First-principles data

Q: What does DD-PBE0 on HSE06 geometries give for Si on Hf's site next to Zr on Hf's site in monoclinic HfO2 (space group P21/c) (charge +1, spin 1/2, about C1 symmetry)?
A: The total hafnium spin population is -0.02 electrons, the total oxygen spin population is 1.03 electrons, the total silicon spin population is -0.01 electrons and the total zirconium spin population is 0.00 electrons.

Q: What does r²SCAN on HSE06 geometries give for a tungsten–yttrium defect pair (WHf–YHf) in ordered Hf0.5Zr0.5O2 (space group Pc) (spin-1/2 center of approximate C1 symmetry in the 0 charge state, polar o-phase, Hf and Zr ordered on alternate (001) planes)?
A: The total hafnium spin population is 0.01 electrons, the total oxygen spin population is 0.22 electrons, the total tungsten spin population is 0.72 electrons, the total yttrium spin population is 0.00 electrons and the total zirconium spin population is 0.04 electrons.

Q: What does r²SCAN on HSE06 geometries give for a lanthanum–phosphorus defect pair (LaHf–PSi) in hafnium orthosilicate (space group I41/amd) (q = +1, S = 1/2, approximately C_2v symmetry) (remark: not a gapped ground state in this method)?
A: The total hafnium spin population is -0.03 electrons, the total lanthanum spin population is 0.02 electrons, the total oxygen spin population is 1.02 electrons, the total phosphorus spin population is 0.00 electrons and the total silicon spin population is -0.02 electrons.